r2SCAN+rVV10 gives the etch step (*O)3Si(CH3) + HF(g) + NH3(g) → (*O)2SiF(CH3) + *OH + NH3(g) (HF breaking the Si-O back bond, with NH3 as the proton's relay) on amorphous SiO2 surface bearing 4.1 Si-CH3 groups per square nanometer (reacting Si initially has nearest neighbors O at 1.62, 1.64 and 1.67 Å and C at 1.85 Å and loses its bond to the one at 1.62 Å, 1.45 nm² cell) (remark: not checked against measurements; a better way to the gas may need less; may include the release of crowding strain; one patch of a glass that a learned potential made; one site of one small amorphous model) an energy required to desorb the volatile reaction product of 0.55 eV.